DFT results

r²SCAN+rVV10 run on RaS2Tl2 in R-3m, rhombohedral finished: distance to the next valence band = 1.13 eV